Compound & System & Functional & Remark & Lower-bound log₁₀ uptake-rate ratio, TiN(100)/SiO2, at 150 °C & Lower-bound log₁₀ uptake-rate ratio, TiN(100)/SiO2, at 250 °C & Lower-bound log₁₀ uptake-rate ratio, TiN(100)/SiO2, at 350 °C & log10 of the TiN(100)/SiO2 uptake rate ratio, upper limit, at 150 °C & log10 of the TiN(100)/SiO2 uptake rate ratio, upper limit, at 250 °C & log10 of the TiN(100)/SiO2 uptake rate ratio, upper limit, at 350 °C \\
\hline
bare TiN(100) versus amorphous SiO2 with 4.1 OH per nm² & initial uptake of tricarbonyl(1,3-cyclohexadiene)ruthenium after the inhibitor acetylacetone (enol) (100 Pa; a full layer wherever it stays), precursor at 10 Pa & transition-state theory on r2SCAN+rVV10 (no better than guessing on published processes) & this method missed its lab check on sticking probabilities; first steps on ideal surfaces, not a film's selectivity; one patch of a glass that a learned potential made; the limits are for a further step that takes 1 s or no time; the slab has a lower form; this approach missed its lab check on selectivity; uptake on SiO2 may be too low; uptake on TiN(100) may be too low & -33.9 & -27.6 & -23.4 & -26.1 & -19.0 & -16.3 \\